Computed values

With HSE06 ΔSCF, we obtain for a Si atom (bonded to 3 Si at 2.32 to 2.36 Å; 2.1 Å from the defect's centre; 4.6 Å into the Si from the interface) at a Si vacancy (charge -2; 3.4 Å into the Si from the interface) in a stack of SiO₂ on (001) silicon (model 3) (remark: atoms' shifts narrowly missed their lab check; one small model of the interface; the frozen core made Si's shifts 12% too large in test molecules; not converged with the cell's size) a ΔE_B(Si 2p) relative to the same atom in the defect-free system of -1.25 eV.
Calculations on a Si atom (bonded to 1 O at 1.70 Å and 2 Si at 2.41 to 2.43 Å; 3.9 Å from the defect's centre; 0.3 Å into the Si from the interface) at an O vacancy with added H (charge +1; 1.7 Å into the amorphous HfO2 from the interface) in a stack of HfO2 on Si(001) with r2SCAN ΔSCF on HSE06 geometries (remark: atoms' shifts narrowly missed their lab check; one small model of the interface; atoms move off their sites; the passivant doesn't stay bonded at the defect; the frozen core made Si's shifts 12% too large in test molecules) yield a ΔE_B(Si 2p) relative to the same atom in the defect-free system of -0.61 eV.
Calculations on a Si atom (bonded to 3 O at 1.65 to 1.67 Å and 1 Si at 2.44 Å; 1.3 Å from the defect's centre; 5.7 Å into the amorphous SiO2 from the interface) at an O vacancy (charge 0; 5.5 Å into the amorphous SiO2 from the interface) in a stack of SiO2 on GaN(1-100) with r2SCAN ΔSCF on HSE06 geometries (remark: atoms' shifts narrowly missed their lab check; one small model of the interface; the frozen core made Si's shifts 12% too large in test molecules) yield a ΔE_B(Si 2p) relative to the same atom in the defect-free system of -0.56 eV.
Calculations on a Si atom (bonded to 4 N at 1.70 to 1.80 Å; 1.8 Å from the defect's centre; 2.6 Å into the amorphous Si3N4 from the interface at the Ga face (0001) of GaN) at an N dangling bond (backed by two Si) (charge -1; 3.2 Å into the amorphous Si3N4 from the interface at the Ga face (0001) of GaN) in a stack of Si₃N₄ on polar-face GaN with PBEsol ΔSCF on HSE06 geometries (remark: atoms' shifts narrowly missed their lab check; one small model of the interface; the defect has rebonded away from its first site; the frozen core made Si's shifts 12% too large in test molecules) yield a Si 2p binding energy shift relative to the average inside the defect-free amorphous Si₃N₄ of -0.62 eV, a Si 2p ΔBE (initial-state part, ref. mean BE inside a-Si₃N₄ without the defect) of -0.59 eV and a total minus initial-state Si 2p BE shift, both measured from the mean line inside the amorphous Si₃N₄ with the defect absent of -0.03 eV.
With HSE06 ΔSCF on r2SCAN geometries, we obtain for La on Hf's site next to P on Si's site in HfSiO4 [I41/amd] (charge -2, atom: Si with 4 O at 1.67 to 1.71 Å and 1 P at 2.30 Å, 2.3 Å from the defect) (remark: such values missed their lab check; the frozen core may make Si's shifts 10 to 20% too large) a Si 2p binding energy shift with respect to the pristine bulk of -0.79 eV.
Calculations on the Si-Ga pair (Si(As)–Ga(As)) in ZB GaAs (charge -1, atom: Si with 4 Ga at 2.38 to 2.45 Å, part of the defect) with PBEsol ΔSCF on r2SCAN geometries (remark: such values missed their lab check; one k-point can split like atoms by about 0.3 eV; the frozen core may make Si's shifts 10 to 20% too large; less sure, as charge may have moved towards the hole) yield a Si 2p XPS chemical shift vs. Si on the Ga site (q = +1) of -2.40 eV.
With r2SCAN ΔSCF on HSE06 geometries, we obtain for a Si atom (bonded to 3 Si at 2.35 to 2.37 Å and 1 Ge at 2.40 Å; 2.4 Å from the defect's centre; 7.6 Å into the Si0.75Ge0.25 from the other interface) at interstitial H (charge -1; 7.7 Å into the Si0.75Ge0.25 from the interface) in a stack of commensurate Si on Si₀.₇₅Ge₀.₂₅(001) (remark: atoms' shifts narrowly missed their lab check; one small model of the interface; the frozen core made Si's shifts 12% too large in test molecules) a Si 2p binding energy shift referenced to the average in the interior of defect-free Si₀.₇₅Ge₀.₂₅ of -0.32 eV.
With HSE06 ΔSCF, we obtain for a Si atom (bonded to 4 O at 1.56 to 1.87 Å; 1.6 Å from the defect's centre; 4.6 Å into the amorphous SiO2 from the interface) at an O vacancy (charge +2; 5.7 Å into the amorphous SiO2 from the interface) in a stack of o-phase Hf₀.₅Zr₀.₅O₂(100) on an amorphous SiO₂ layer (remark: atoms' shifts narrowly missed their lab check; one small model of the interface; the alloy is an ordered stand-in; includes a wider rearrangement of the stack; the frozen core made Si's shifts 12% too large in test molecules) a Si 2p binding energy shift relative to the average inside the defect-free amorphous SiO₂ of 1.74 eV.
With HSE06 ΔSCF on r2SCAN geometries, we obtain for the Si-F pair (Si(Ge)–F(O)) in α-quartz GeO₂ (charge +1, atom: Si with 1 F at 1.59 Å and 3 O at 1.62 Å, part of the defect) (remark: such values missed their lab check; the frozen core may make Si's shifts 10 to 20% too large) a Si 2p XPS chemical shift vs. Si on the Ge site (q = 0) of 0.79 eV.
With HSE06 ΔSCF, we obtain for a Si atom (bonded to 4 Si at 2.34 to 2.38 Å; 2.7 Å from the defect's centre; 1.8 Å into the Si from the Si/SiO2 interface at the channel's upper face) at interstitial H (charge -1; 0.9 Å into the Si from the Si/SiO2 interface at the channel's upper face) in a stack of HfO₂/SiO₂ bilayer on (001) silicon (remark: atoms' shifts narrowly missed their lab check; one small model of the interface; the frozen core made Si's shifts 12% too large in test molecules) a ΔE_B(Si 2p) relative to the same atom in the defect-free system of -0.82 eV.
Calculations on a Si atom (bonded to 1 H at 1.80 Å and 3 C at 1.81 Å; bonded to the added H; 3.8 Å into the 4H-SiC from the interface at the Si face (0001) of 4H-SiC) at interstitial H (charge +1; 2.0 Å into the 4H-SiC from the interface at the Si face (0001) of 4H-SiC) in a stack of SiO₂/4H-SiC structure (polar faces) after nitridation with HSE06 ΔSCF (remark: atoms' shifts narrowly missed their lab check; one small model of the interface; the frozen core made Si's shifts 12% too large in test molecules) yield a Si 2p CLS vs. the mean BE inside defect-free 4H-SiC of 1.35 eV.
With HSE06 ΔSCF, we obtain for a Si atom (bonded to 1 H at 1.54 Å, 1 O at 1.70 Å and 2 Si at 2.31 to 2.35 Å; bonded to the added H; 0.7 Å into the Si from the interface) at interstitial H (charge -1; 0.9 Å into the Si from the interface) in a stack of Si(001)–Al₂O₃ interface (remark: atoms' shifts narrowly missed their lab check; one small model of the interface; the frozen core made Si's shifts 12% too large in test molecules) a Si 2p binding energy minus its mean over interior atoms of the silicon without the defect of 0.88 eV.
Calculations on the Si-F pair (Si(C)–F(C)) in 4H-SiC (4H polytype, charge -1, on the C site with 4 Si at 1.89 Å, atom: Si with 4 Si at 2.17 to 2.21 Å, part of the defect) with PBEsol ΔSCF on r2SCAN geometries (remark: such values missed their lab check; the frozen core may make Si's shifts 10 to 20% too large) yield a Si 2p core-level binding energy shift relative to the average over Si sites in the perfect crystal of -2.93 eV.
Calculations on a Si atom (bonded to 2 Si at 2.33 to 2.34 Å and 1 Ge at 2.38 Å; 0.0 Å from the defect's centre; 0.7 Å into the Si0.5Ge0.5 from the interface) at a Si dangling bond (backed by two Si and one Ge, a model of the Pb1 centre) (charge -1; 0.7 Å into the Si0.5Ge0.5 from the interface) in a stack of SiO₂-capped Si₀.₅Ge₀.₅(001) pseudomorphically strained to silicon with r2SCAN ΔSCF on HSE06 geometries (remark: atoms' shifts narrowly missed their lab check; one small model of the interface; the alloy is an ordered stand-in; the frozen core made Si's shifts 12% too large in test molecules) yield a Si 2p binding energy shift referenced to the average in the interior of defect-free Si₀.₅Ge₀.₅ of -1.60 eV.
With HSE06 ΔSCF, we obtain for a Si atom (bonded to 3 Si at 2.35 to 2.41 Å and 1 Ge at 2.58 Å; 3.6 Å from the defect's centre; 7.7 Å into the Si0.75Ge0.25 from the interface) at a Ge vacancy (charge 0; 7.7 Å into the Si0.75Ge0.25 from the interface) in a stack of SiO2 on Si0.75Ge0.25(001) strained to Si (remark: atoms' shifts narrowly missed their lab check; one small model of the interface; the alloy is an ordered stand-in; the frozen core made Si's shifts 12% too large in test molecules) a Si 2p binding energy shift referenced to the average in the interior of defect-free Si₀.₇₅Ge₀.₂₅ of 0.08 eV.
Calculations on La on Al's site next to Si on Al's site in alpha-Al2O3 [R-3c] (charge +1, atom: Si with 6 O at 1.81 to 1.84 Å, part of the defect) with PBEsol ΔSCF on r2SCAN geometries (remark: such values missed their lab check; the frozen core may make Si's shifts 10 to 20% too large) yield a Si 2p XPS chemical shift vs. Si on the Al site (q = +1) of -0.25 eV.
With PBEsol ΔSCF on HSE06 geometries, we obtain for a Si atom (bonded to 1 F at 1.58 Å, 2 O at 1.64 to 1.65 Å and 1 N at 1.75 Å; bonded to the added F; 2.4 Å into the amorphous Si4O5N2 from the interface) at an O vacancy with added F (charge 0; spin moment 1 μB; 2.1 Å into the amorphous Si4O5N2 from the interface) in a stack of Si(001)–Si₄O₅N₂ interface (remark: atoms' shifts narrowly missed their lab check; one small model of the interface; the mean of any spin-split line; the frozen core made Si's shifts 12% too large in test molecules) a ΔE_B(Si 2p) relative to the same atom in the defect-free system of 0.32 eV.
With HSE06 ΔSCF on r2SCAN geometries, we obtain for the Si-Si pair (Si(Al)–Si(Al)) in zinc blende AlAs [F4̄3m, #216] (charge 0, atom: Si with 4 As at 2.34 to 2.41 Å, part of the defect) (remark: such values missed their lab check; one k-point can split like atoms by about 0.3 eV; the frozen core may make Si's shifts 10 to 20% too large) a Si 2p XPS chemical shift vs. Si on the Al site (q = +1) of -0.53 eV.
Calculations on a Si atom (bonded to 3 O at 1.61 to 1.66 Å and 1 Si at 2.35 Å; 1.3 Å from the defect's centre; 2.0 Å into the amorphous SiO2 from the interface) at an O vacancy (charge 0; 1.8 Å into the amorphous SiO2 from the interface) in a stack of amorphous SiO₂ on single-layer MoS₂ with r2SCAN ΔSCF on HSE06+D3(BJ) geometries (remark: atoms' shifts narrowly missed their lab check; one small model of the interface; the frozen core made Si's shifts 12% too large in test molecules) yield a ΔE_B(Si 2p) relative to the same atom in the defect-free system of -0.86 eV.
With PBEsol ΔSCF on r2SCAN geometries, we obtain for the Te-Sn pair (Te(Si)–Sn(Si)) in diamond cubic Si [Fd3̄m, #227] (charge 0, atom: Si with 3 Si at 2.33 to 2.34 Å and 1 Te at 2.63 Å, 2.6 Å from the defect) (remark: such values missed their lab check; one k-point can split like atoms by about 0.3 eV; the frozen core may make Si's shifts 10 to 20% too large; less sure, as charge may have moved towards the hole) a Si 2p binding energy shift with respect to the pristine bulk of 0.27 eV.
With PBEsol ΔSCF on HSE06 geometries, we obtain for a Si atom (bonded to 3 O at 1.63 to 1.68 Å and 1 Si at 2.58 Å; 1.4 Å from the defect's centre; 2.0 Å into the amorphous SiO2 from the interface) at an O vacancy (charge 0; 3.1 Å into the amorphous SiO2 from the interface) in a stack of a-ZrO₂ on a-SiO₂ (remark: atoms' shifts narrowly missed their lab check; one small model of the interface; the frozen core made Si's shifts 12% too large in test molecules) a ΔE_B(Si 2p) relative to the same atom in the defect-free system of -0.68 eV, an initial-state part of the defect-induced Si 2p BE shift (same atom, with vs. without the defect) of -0.10 eV and a screening part of the defect-induced Si 2p core-level shift (same atom, with vs. without the defect) of -0.58 eV.
Calculations on a Si atom (bonded to 4 O at 1.62 to 1.64 Å; 2.8 Å from the defect's centre; 3.7 Å into the amorphous SiO2 from the other interface) at an O vacancy (charge +2; 5.1 Å into the amorphous SiO2 from the interface) in a stack of SiO₂/Si₃N₄ with HSE06 ΔSCF (remark: atoms' shifts narrowly missed their lab check; one small model of the interface; the frozen core made Si's shifts 12% too large in test molecules; includes this model's interface dipole) yield a Si 2p binding energy shift relative to the average inside the defect-free amorphous Si₃N₄ of 2.86 eV.
With PBEsol ΔSCF on HSE06 geometries, we obtain for a Si atom (bonded to 1 H at 1.47 Å, 2 Si at 2.34 to 2.35 Å and 1 Ge at 2.39 Å; bonded to the added H; 1.5 Å into the Si0.75Ge0.25 from the Si0.75Ge0.25/SiO2 interface at the channel's upper face) at a Si vacancy with added 4 H (charge 0; 3.0 Å into the Si0.75Ge0.25 from the Si0.75Ge0.25/SiO2 interface at the channel's upper face) in a stack of HfO₂/SiO₂ on (001) Si₀.₇₅Ge₀.₂₅ coherently strained to silicon (remark: atoms' shifts narrowly missed their lab check; one small model of the interface; the alloy is an ordered stand-in; the frozen core made Si's shifts 12% too large in test molecules) a ΔE_B(Si 2p) relative to the same atom in the defect-free system of -0.10 eV, an initial-state part of the defect-induced Si 2p BE shift (same atom, with vs. without the defect) of -0.32 eV and a screening part of the defect-induced Si 2p core-level shift (same atom, with vs. without the defect) of 0.22 eV.
With PBEsol ΔSCF on r2SCAN geometries, we obtain for Cd on Ga's site next to Si on Ga's site in zinc-blende GaP [F-43m] (charge 0, atom: Si with 4 P at 2.24 to 2.29 Å, part of the defect) (remark: such values missed their lab check; one k-point can split like atoms by about 0.3 eV; the frozen core may make Si's shifts 10 to 20% too large) a Si 2p XPS chemical shift vs. Si on the Ga site (q = +1) of -0.34 eV.